DFT results

r2SCAN+rVV10 predicts that hcp Ni in P63/mmc has a N(E) within ~0.2 eV of E_F of 1.565 states/eV per atom, a mean Fermi velocity ⟨v_F⟩ of 2.513 10⁵ m/s, a spin polarization near E_F of -81.22 % and a largest local spin magnetic moment μ_spin of 0.731 μB. Measurements on Ni (fcc, Fm-3m) find an ordered moment of 0.6 μB (for Ni, 0 K, neutron diffraction).